Simulation summary

compound & case & method & remark & result & experiment \\
\hline
interface between GdSi₂ and Si(110), with interfacial Se & - & r2SCAN with HSE06 band edges & this method failed its lab check; 4f levels left out & electron barrier 0.69 eV; hole barrier 0.43 eV & - \\
interface between TiAl₃ and c-BN(110) & - & r2SCAN with HSE06 band edges & this method failed its lab check & electron barrier 2.79 eV; hole barrier 2.99 eV & - \\
Al₄CO₄(010) (Cmc2₁) covered by ZrSi₂(001) (Cmcm) & - & r2SCAN+rVV10 with HSE06 band edges & this method failed a lab check: a barrier's change between two metals on one substrate & electron barrier 1.54 eV; hole barrier 3.67 eV & - \\
monolayer MoS₂ covered by a-Si₀.₇Mg₀.₃O₁.₇ & - & r2SCAN with hybrid band edges & a learned potential made the glass; this method failed its lab check & electron barrier 2.945 eV; hole barrier 3.411 eV & - \\
interface between Au(111) and KCl(110) (rock salt type) & - & r2SCAN+rVV10 with HSE06 band edges & - & electron barrier 3.59 eV & - \\
interface between Zn and GaN(000-1) & - & r2SCAN with HSE06 band edges & this method failed its lab check & electron barrier 1.24 eV; hole barrier 1.91 eV & - \\
interface between Zr₃Si₂ and c-BN(110) & - & r2SCAN with HSE06 band edges & this method failed its lab check & electron barrier 2.84 eV; hole barrier 2.95 eV & - \\
Pd2Si on Ga2AsSb(001) & - & r2SCAN with HSE06 band edges & this method failed a lab check: a barrier's change between two contacts on one III–V crystal; this method failed a lab check: a barrier's change between two nitrides or other such compounds on Si or Ge & electron barrier 0.16 eV; hole barrier 0.26 eV & - \\
Sc3Si5 on N-terminated diamond(110) & - & r2SCAN with HSE06 band edges & this method failed its lab check & electron barrier 2.16 eV; hole barrier 3.14 eV & - \\
Ti2AlC on SiGe(001) & - & r2SCAN with HSE06 band edges & this method failed its lab check & electron barrier 0.53 eV; hole barrier 0.51 eV & - \\
HfZrO₄(001) (P-1) [baddeleyite (001)] covered by Ti₂O₃(01-12) (R-3c) & - & r2SCAN+rVV10 with HSE06 band edges & this method failed a lab check: a barrier's change between two metals on one substrate & electron barrier 0.69 eV; hole barrier 4.68 eV & - \\
BaPdS₂(110) (Cmcm) covered by Ti₃B₄(001) (Immm) & - & r2SCAN+rVV10 with HSE06 band edges & this method failed a lab check: a barrier's change between two metals on one substrate & electron barrier -0.14 eV; hole barrier 1.34 eV & - \\
interface between WRh₃ and 6H-SiC(0001) & - & r2SCAN with HSE06 band edges & this method failed its lab check & electron barrier 1.65 eV; hole barrier 1.26 eV & - \\
GaN covered by a-Hf₀.₉Si₀.₁O₁.₇₁N₀.₁₉ & - & r2SCAN with hybrid band edges & a learned potential made the glass; this method failed a lab check: barrier for electrons & electron barrier 1.833 eV & - \\
ZrZn2 on ZnO(0001) & - & r2SCAN with HSE06 band edges & this method failed its lab check & electron barrier -1.11 eV; hole barrier 3.61 eV & - \\
Fddd TiSi2(111) on I-42d AgInTe2(110) & - & r2SCAN+rVV10 with HSE06 band edges & this method failed a lab check: a barrier's change between two metals on one substrate & electron barrier -0.01 eV; hole barrier 0.81 eV & - \\
K₃Sb(10-10) (P6₃/mmc) covered by LaCd(110) (Pm-3m) & - & r2SCAN+rVV10 with HSE06 band edges & this method failed a lab check: a barrier's change between two metals on one substrate & electron barrier -0.38 eV; hole barrier 1.25 eV & - \\
interface between WNi₄ and GaAs(110) & - & r2SCAN with HSE06 band edges & this method failed its lab check & electron barrier 0.65 eV; hole barrier 0.58 eV & - \\
interface between Nb₂AlC and O-terminated diamond(111) & - & r2SCAN with HSE06 band edges & this method failed its lab check & electron barrier 3.81 eV; hole barrier 1.49 eV & - \\
4H-SiC covered by a-Al₀.₆Zr₀.₄O₁.₇ & - & r2SCAN with hybrid band edges & a learned potential made the glass; this method failed a lab check: barrier for electrons & electron barrier 1.16 eV & - \\
Sb in place of Ge or Si at the interface of PtSi(110) on Si0.5Ge0.5(111) & 1.25×10¹⁴ per cm² & DFT (r2SCAN) & the Fermi level reaches a band edge; a lone dopant may differ; an idealized interface; this method failed its lab check & electron barrier 0.60 eV; hole barrier -0.01 eV & - \\
interface between Li and AlP(001) & - & r2SCAN with HSE06 band edges & this method failed a lab check: a barrier's change between two contacts on one III–V crystal; this method failed a lab check: a barrier's change between two nitrides or other such compounds on Si or Ge & electron barrier 0.00 eV; hole barrier 2.25 eV & - \\
Cr(110) on SiO2(0001) (quartz structure) & - & r2SCAN+rVV10 with HSE06 band edges & - & electron barrier 2.39 eV & Cr on SiO2 (amorphous): Schottky barrier for electrons = 3.27 eV (film, 298 K, photoemission) \\
InGaZnO₄(11-20) (R3m) covered by TiW(111) (Fd-3m) [bcc (111)] & - & r2SCAN+rVV10 with HSE06 band edges & this method failed a lab check: a barrier's change between two metals on one substrate & electron barrier -0.09 eV; hole barrier 3.08 eV & - \\